At the r2SCAN + Boltzmann transport with a constant mean free path level, Lu$_{2}$Ni$_{2}$In [#65] (DFT-r2SCAN optimised structure, c$_{0}$ < a$_{0}$ < b$_{0}$) (remark: this method missed its lab check; so anisotropic that a polycrystal's value can lie far from the mean) shows an apparent carrier conc. n$_{Hall}$ at 295 K (from magnitude of avg. R$_{H}$) of 5.32 ×10²² cm⁻³ and a μ$_{H}$/λ at 295 K (mean free path λ in nm) of 0.885 cm2/V·s.
At the optB88-vdW//rev-vdW-DF2 level, MoO(OH)Cl adsorbed on Mo/N-terminated β-Mo2N(001) (remark: the same calculation in rev-vdW-DF2 missed its lab check) shows an E$_{form}$ using solid Mo and HCl, H$_{2}$O and H$_{2}$ gases as references of -3.94 eV.
At the HSE06 on r2SCAN geometries level, an O atom (bonded to 3 In; 3.36 Å from the defect) at an O vacancy holding two H (charge +2; as one H on metal and a hydroxyl; the missing O was bonded to 1 In and 3 Zn; nearest metals Zn at 1.9 Å, In at 1.9 Å, Zn at 2.0 Å, Zn at 3.1 Å and Zn at 3.2 Å) in a-InGaZnO$_{4}$ (low density, 4.75 g/cc) (remark: such values missed their lab check; a learned potential made the glass) shows a ¹⁷O quadrupole coupling constant (C_Q) of 5.95 MHz.
At the optB88-vdW//r2SCAN+rVV10 level, the reaction SiH2I2 → SiH2I* + I* on a-Si$_{3}$N$_{4}$ surface bearing 4.3 NH$_{2}$ groups and 4.3 NH groups per nm² (1.16 nm² surface unit cell) (remark: r2SCAN+rVV10 missed its lab check on barriers; its edge-sharing tetrahedra may be unusually reactive; one patch of a glass that a learned potential made; the adsorbed molecule has a nearly broken bond; the slab has a lower form) shows a barrier height measured from the adsorbed state of 0.89 eV.
At the DFT-r2SCAN level, an O atom (bonded to 3 In and 1 Zn; 2.50 Å from the defect) at interstitial H (charge -1; as H on metal; nearest metals In at 1.8 Å, In at 1.9 Å, Zn at 2.9 Å, In at 3.0 Å and Zn at 3.4 Å) in amorphous In-Zn-O with In:Zn = 2:1 (remark: not checked against measurements; a learned potential made the glass; usually not the lowest form at this charge; without the cell's charged background, about 0.2 eV higher per unit of positive charge; with the core hole its sign may differ) shows a ΔE$_{B}$(O 1s, initial state) with respect to the pristine-film O average of -0.22 eV and an initial-state contribution to the O 1s binding energy shift, referenced to the same atom with no defect present of -0.13 eV.
According to DFT-PBEsol, the band of the bend of OH bonded to Al (mixed with the Al-O stretch of OH bonded to Al; 6 modes per cell) on AlN(10$\bar{1}$0) with all Al on-top sites singly occupied by OH and all N on-top sites by H (0.9 nm² supercell) has an intensity-weighted centroid of the harmonic frequencies of 851 cm^-1.
According to RPBE + transition-state theory with r2SCAN vibrations, diplatinum silicide (Pt$_{2}$Si) [#139] (Si excess of 0.2 at.%) (remark: the same calculation in r2SCAN missed its lab check on diffusion in compounds; a lower path may exist) has an in-plane (basal) diffusion activation energy Q at 300 °C for net transport of entire formula units (not tracer diffusion) of 1.32 eV, a log10 of the mass-transport (not tracer) diffusion coefficient of whole formula units in cm²/s at 100 °C in the basal plane of -21.3, a log10 of the mass-transport (not tracer) diffusion coefficient of whole formula units in cm²/s at 300 °C in the basal plane of -15.1 and a log10 of the mass-transport (not tracer) diffusion coefficient of whole formula units in cm²/s at 400 °C in the basal plane of -13.3.
According to DFT-r2SCAN, cleavage fracture on a (111) plane decorated with Ge_Si substitutional defects in elemental silicon (Si) [#227] (germanium sheet concentration 1.95/nm², equivalent to 1 in every 4 primitive planar cells, neutral supercell, split at an interlayer distance of 2.36 Å) (remark: on a k-mesh that may miss the band edges) has a calculated bandgap at a rigid opening displacement of 2.2 Å of 0.38 eV.
At the rev-vdW-DF2 level, the band of the umbrella of CH3 bonded to N (mixed with the antisymmetric deformation of CH3 bonded to N; 7 modes per cell) at the reacting site after the step Si-H* + Hf(NMe2)4 → Si-Hf(NMe2)3* + HNMe2 on Si0.5Ge0.5(100)-(2×1), with one H on each dimer atom (1.2 nm² cell) (remark: not checked against measurements; one random arrangement of the alloy; the product may have lower forms) shows an IR intensity per cell with the field normal to the surface of 7.3 km/mol.
At the PBEsol ΔSCF on r2SCAN+rVV10 geometries level, a surface Al atom (bonded to 6 Ru and 4 Al, and to Al of the adsorbate; 0.1 Å below the adsorbate-free surface's top heavy atom) beside intact adsorbed AlMe3 on clean RuAl(110) surface (coverage = 1.00/nm2) (remark: its lab check passed, but had no case like this; its calibration, in a metal, may not carry over) shows an Al 2p3/2 core-level binding energy relative to E$_{F}$ (calibrated against one experimental peak) of 71.82 eV.
At the PBEsol on r2SCAN+rVV10 geometries level, a free-standing HfO$_{2}$ slab (parent phase: polar orthorhombic Pca21, orientation: (011), cation layers: 8) (c-axis polarization, per 37 Å² cell: 2 extra OH⁻ on the positive side, 2 extra H⁺ on the negative side) (remark: not checked against measurements; it may have no barrier to the lower form; sensitive to the arrangement of H; only metastable) shows a vacuum-level shift on going from the negatively to the positively polarised face of 0.66 eV.
At the PBE0-D3(BJ) on r2SCAN+rVV10 geometries level, one Kr atom in porous organosilicate glass (SiCOH) with a CH3:Si ratio of 2:3 (Si$_{27}$C$_{18}$O$_{45}$H$_{54}$ model) (most favorable site in one cell, center to nearest glass atom 3.05 Å before insertion, shortest contact after insertion 3.11 Å for Kr–H) (remark: not checked against measurements; the glass is a bond-switching model) shows a solution energy (relative to the free gas, negative if bound) of -0.23 eV.
According to ωB97M-V//ωB97X-D3(BJ), the gas-phase dissociative ionization e⁻ + Al(nBu)Cl2 → AlCl2⁺ + nBu + 2 e⁻ (remark: not checked against measurements) has a thermochemical threshold at 0 K of 11.26 eV.
According to scalar-relativistic r2SCAN, an isolated system of one neutral gold atom and one neutral mercury atom (lowest-lying state found, classical elastic scattering, repulsive part of the interaction, Au initially at rest, vs. Hg lab kinetic energy) (remark: not checked against measurements) has an elastic stopping cross section at 202 eV of 618 eV Å², an elastic stopping cross section at 606 eV of 1230 eV Å², an elastic stopping cross section at 2018 eV of 2400 eV Å² and an elastic stopping cross section at 6055 eV of 4180 eV Å².
At the DFT-r2SCAN level, a Zn atom (neighbours O at 1.92, 1.97, 2.10 and 2.35 Å; H at 1.64 Å; nearest metal Zn at 2.78 Å; 1.64 Å from the defect) at an O vacancy holding two H (charge 0; as two H on metals; the missing O was bonded to 1 In and 3 Zn; nearest metals Zn at 1.9 Å, Zn at 1.9 Å, In at 2.1 Å, Zn at 2.2 Å and In at 3.6 Å) in amorphous mixed oxide of indium, gallium and zinc in the atomic proportions 5:1:6 (remark: not checked against measurements; a learned potential made the glass; with the core hole its sign may differ) shows a ΔE$_{B}$(Zn 1s, initial state) with respect to the pristine-film Zn average of 0.29 eV and an initial-state contribution to the Zn 1s binding energy shift, referenced to the same atom with no defect present of 0.64 eV.
At the RPBE ΔSCF on r2SCAN+rVV10 geometries level, a Ru atom (bonded to 8 C) of intact adsorbed RuCpEt(CO)2 on O-precovered Ru(0001) (0.25 ML, hcp sites, 2×2) (coverage = 0.99/nm2) (remark: not checked against measurements; at best metastable, as a reacted form is lower; less sure for a transition metal in a compound) shows a core-level Ru 3d5/2 binding-energy shift (relative to Ru bonded to 8 C in gaseous RuCpEt(CO)2, after adding the adsorbate-free surface's work function) of -1.40 eV.
At the DFT-PBEsol level, Al on Mo's site at the 1/2⟨111⟩ screw dislocation in Mo [Im-3m] (Burgers vector 1/2⟨111⟩, line along ⟨111⟩, one defect per 8.1 Å of line) shows a distance between Al and its closest neighboring atom at the core of 2.64 Å, a Löwdin atomic charge of Al at the dislocation core of -0.63 e, a lowest-energy site to core center distance of 1.6 Å and a ΔV/V (Voronoi) of its most favorable site in the clean core of 3.3 %.
According to DFT-r2SCAN, interstitial H in 4H-SiC [P63mc] (net spin 1 μB at charge 0 and 0 μB at charge -1, in a metastable form at charge -1) (remark: one charge is never the lowest (negative U)) has a generalized coordinate change ΔQ, charge states 0/-1 of 1.05 amu^½ Å and a maximum ionic displacement between the 0 and -1 charge states of 0.12 Å.
At the PBEsol on rescaled r2SCAN geometries level, a free-standing 0.62 nm thick (111) film of Cu [Fm-3m] (3 atomic layers, with 9 F atoms/nm² adsorbed in an ordered layer on the top face, 300 K, current along [10-1]) (remark: not checked against measurements) shows a G$_{ball}$/W (ΔE$_{F}$ = -0.2 eV) of 6.03 G₀/nm, a G$_{ball}$/W (ΔE$_{F}$ = -0.1 eV) of 6.17 G₀/nm, a G$_{ball}$/W (ΔE$_{F}$ = +0.1 eV) of 6.28 G₀/nm and a G$_{ball}$/W (ΔE$_{F}$ = +0.2 eV) of 6.17 G₀/nm.
According to scalar-relativistic r2SCAN, an isolated system of one neutral boron atom and one neutral lutetium atom (lowest potential curve found, separated-atom asymptote set to zero) (remark: not checked against measurements) has a two-body interaction energy at 1.6 Å separation of 1.436 eV, a two-body interaction energy at 1.8 Å separation of -0.981 eV and a two-body interaction energy at 2 Å separation of -2.279 eV.
According to RPBE//r2SCAN+rVV10, the reaction Hf* + NH3(g) → Hf(NH3)* at a top Hf atom (originally bonded to 6 F) on (100)-oriented HfF$_{4}$ surface (surface unit cell of 1.52 nm²) (remark: not checked against measurements) has a reaction energy for uptake of the ligand of -0.90 eV.
At the ωB97M-V//r2SCAN+rVV10 level, the reaction Ge-H* + BCl3 → Ge-BCl2* + HCl (ligand exchange on a hydrogen-ended surface) on Ge(100)-(2×1):H, one H per surface dimer atom (surface cell area 1.28 nm²) (remark: not checked against measurements) shows an energy of adsorption before reaction, with negative values for bound states of -0.24 eV, an energy of the separated products relative to the separated reactants of 0.48 eV, an energy change from separated reactants to products still adsorbed on the surface of 0.26 eV and a product desorption energy of 0.21 eV.
According to DFT-HSE06, Hf$_{0.5}$Zr$_{0.5}$O$_{2}$:Ge (polar orthorhombic, Pca2_1) with Ge on 6.25% of cation sites and 3.12% of O sites vacant, the vacancies uncompensated (0 GPa, Hf$_{15}$Zr$_{15}$Ge$_{2}$O$_{62}$ quasirandom supercell, single configuration) (remark: not checked against measurements) has a calculated band gap (counting any defect levels) of 3.8 eV.
According to r2SCAN+rVV10, aluminum and tantalum co-doped tetragonal-phase ZrO$_{2}$ (P42/nmc), at 6.25% and 6.25% of cation sites, respectively (on a (001) polar-phase template at -2% epitaxial strain, in its own energetically favored orientation, one Zr$_{28}$Al$_{2}$Ta$_{2}$O$_{64}$ quasirandom configuration) (remark: not checked against measurements; the tetragonal cell is distorted, and is tetragonal only on average) has an ε$_{∞}$ (mean) of 5.03.
According to r2SCAN+rVV10//rev-vdW-DF2, Hacac adsorbed on Co/Si-terminated CoSi(100) (Hacac: acetylacetone (enol)) (remark: the same calculation in rev-vdW-DF2 missed its lab check; the slab's lower magnetic state isn't used) has a chemisorption or physisorption energy (negative if bound) of -1.86 eV and a ΔE$_{form}$ with CH$_{4}$, H$_{2}$O and H$_{2}$ gases as the energy reference of 4.16 eV.
According to PBEsol + Boltzmann transport with a constant mean free path, hexagonal Laves phase LuOs$_{2}$ (relaxed using the r2SCAN functional) (remark: the same calculation in r2SCAN missed its lab check; so anisotropic that a polycrystal's value can lie far from the mean) has an apparent carrier conc. n$_{Hall}$ at 295 K (from magnitude of avg. R$_{H}$) of 4.20 ×10²² cm⁻³ and a μ$_{H}$/λ at 295 K (mean free path λ in nm) of 1.44 cm2/V·s.
At the DFT-r2SCAN level, a defect pair of a Be atom occupying a Ga lattice site and an O atom occupying a N lattice site in hexagonal gallium mononitride (charge 0, C3v symmetry, atom: the defect's Be, with 3 N as neighbours) shows an on-site force constant along the stiffest axis (all other atoms fixed) of 13.4 eV/Å², a middle eigenvalue of the on-site force-constant matrix with all other atoms held fixed of 13.1 eV/Å² and a lowest eigenvalue of the single-atom Hessian (all other atoms frozen) of 5.70 eV/Å².
At the r2SCAN+rVV10 level, the etch step *NiF + *F → NiF2(g) (the Ni is an adatom, and takes F from the terrace) on NiAl(110) with 1.1 F per nm² on its terrace (surface unit cell of 0.92 nm²) (remark: not checked against measurements; the saddle may be that of another motion) shows an activation energy of 0.01 eV and a reverse activation barrier relative to the adsorbed products of 0.11 eV.
At the DD-r2SCAN level, the In vacancy in cubic indium monophosphide [#216] (N↑ − N↓ equivalent to 1 μB at q = 0 and 2 μB at q = -1, higher-lying local minimum at q = 0) (remark: the same atoms are lower as another defect; may be a broken-symmetry spin state; the spin is unsure; other motions may carry the capture; from an extrapolated curve; such barriers missed their lab check, and real ones can be far lower) shows a Marcus barrier height for electron trapping at the defect with charge 0 of 0.43 eV.
At the B2GP-PLYP-D3(BJ)//ωB97X-D3(BJ) level, the gas-phase dissociation GaH3(thf) → GaH2(thf) + H (thf: tetrahydrofuran) (remark: not checked against measurements) shows a bond strength (BDE, 0 K) of 3.49 eV.
At the DD-PBE0 level, a peroxide defect formed by hole self-trapping (charge state +2) in amorphous In-Ga-Zn-O (In:Ga:Zn = 2:1:3) (on atoms within a few Å of an O site at the VBM, initially bonded to Zn (1.93 Å), In (2.04 Å) and In (2.07 Å), E$_{F}$ at the CBM, relative to the pristine film) (remark: a learned potential made the glass; not checked against measurements, and a related check on crystals missed; one site in one model) shows an E$_{f}$ (q = +2) of 3.65 eV.
At the B2GP-PLYP-D3(BJ)//ωB97X-D3(BJ) level, gaseous BiI⁻ (doublet, anion of: bismuth monoiodide) (remark: a ground state's spin is unsure) shows an electronic spin-state splitting E$_{quartet}$ − E$_{doublet}$ of 0.12 eV.